Calculated properties

formula; space group; method; hyperbolic bandwidth [eV]; average interband dielectric loss factor ε″ over the 800–2500 nm band
Au4LaMgY2; R-3m; r2SCAN; 0.00; 49